{"formula": "H_i in a-In-Ga-Sn-O (In:Ga:Sn = 4:1:1)", "case": "avg. over sites", "xc": "HISS", "remark": "a learned potential made the glass; not checked against measurements; some of its traps are shallow in r2SCAN, and may ionise in a larger cell", "E(OH beside 2 trapped e⁻) − E(hydride) at charge -1 [eV]": -0.39}
{"formula": "H_i in a-In-W-Zn-O (In:W:Zn = 3:1:2)", "case": "avg. over sites", "xc": "r²SCAN", "remark": "a learned potential made the glass; not checked against measurements", "E(OH beside 2 trapped e⁻) − E(hydride) at charge -1 [eV]": -0.52}